First-principles data

Within DFT-PBEsol, a neutral Se vacancy (site 2 of 7) in W4Se7Te (P3m1) (36-atom cell, from the pure elements) (remark: doubtful: it includes the strain energy of another functional's geometry) is found to have an E_form of 3.21 eV.

A neutral vacant Zr site in ZnZrO3 (R3c) (40-atom host supercell, chemical potentials taken from the elemental phases) was studied in PET-OMat-S+D3(BJ) (machine-learned potential), where its E_form equals 15.75 eV.

A neutral Pb vacancy (site 4 of 5) in Pb5HfTi4O15 (Cm) (25-atom cell, from the pure elements) was studied in PET-OMat-S (machine-learned potential) (remark: doubtful: it relaxed to a cell whose proportions differ from the given one's by over 8%), where its E_form equals 4.54 eV.

Within MACE-MPA-0 (machine-learned potential), a neutral vacant N site (next to 1 In, 3 Sc and 2 Y) in YSc2In2N5 (Cm) (30-atom host supercell, chemical potentials taken from the elemental phases) is found to have an E_form of 2.85 eV.

A neutral Mg vacancy in LiSr4Mg (I422) (24-atom cell, from the pure elements) was studied in PET-MAD-S 1.6 (machine-learned potential), where its E_form equals 0.43 eV.

Within rSCAN, a neutral Cu interstitial in Ga5AlP6 (P1) (24-atom cell, from the pure elements) (remark: doubtful: it includes the strain energy of another functional's geometry) is found to have an E_form of 2.13 eV.

A neutral H interstitial in Ta4NbN5 (P-6m2) (40-atom cell, from the pure elements) was studied in DFT-PBEsol, where its E_form equals 0.99 eV.

Within PET-OMat-S (machine-learned potential), a neutral Hf-on-W antisite defect in HfWN2 (P-6m2) (36-atom host supercell, chemical potentials taken from the elemental phases) is found to have an E_form of -2.91 eV.

Within DFT (LDA), a neutral Se interstitial in antifluorite Li2Se (Fm-3m) (48-atom cell, Se-rich) (remark: doubtful: it includes the strain energy of another functional's geometry) is found to have an E_form of 1.43 eV.

A neutral Ga vacancy in AlGaN2 (R-3m) (28-atom cell, from the pure elements) was studied in r2SCAN+rVV10 (remark: doubtful: it includes the strain energy of another functional's geometry), where its E_form equals 5.31 eV.

Within MACE-MPA-0 (machine-learned potential), neutral interstitial As in In6PAs3Sb2 (P3m1) (36-atom host supercell, chemical potentials taken from the elemental phases) is found to have an E_form of 0.27 eV.

Within MACE-MPA-0 (machine-learned potential), neutral interstitial Zr in ordered Hf0.5Zr0.5O2 (P-4m2) (24-atom supercell at -1% equibiaxial strain parallel to (001), pure elements as reservoirs) is found to have an E_form of 5.51 eV.

Within DFT (LDA), a neutral Si-on-Sn antisite defect in ordered Sn0.125Si0.375Ge0.5 (R3m) (32-atom host supercell, chemical potentials taken from the elemental phases) (remark: doubtful: it includes the strain energy of another functional's geometry) is found to have an E_form of 0.08 eV.

Within DFT-PBEsol, neutral interstitial Zr in ordered Hf0.75Zr0.25O2 (I-42m) (24-atom host supercell, chemical potentials taken from the elemental phases) (remark: doubtful) is found to have an E_form of 3.19 eV.

Within PET-OMat-S (machine-learned potential), a neutral Hf-on-Ti antisite (site 1 of 2) in HfTi3O8 (Cmmm) (24-atom cell, from the pure elements) is found to have an E_form of -1.43 eV.

Within DFT-PBE, a neutral Mg-on-Zn antisite (site 2 of 3) in MgHgZn3S5 (Cm) (30-atom cell, from the pure elements) (remark: doubtful: it includes the strain energy of another functional's geometry) is found to have an E_form of -1.12 eV.